Simulation summary

Task: estimate the HSE result for hydrogen interstitial (H_i) in a-InGaZnO4 quenched at a rate of 270 K/ps (per-site values, averaged) (remark: a learned potential made the glass; not checked against measurements; the RPA puts such levels lower in energy).
Answer: E_CBM − ε(+1/-1) (hydride only for q = -1) -0.79 eV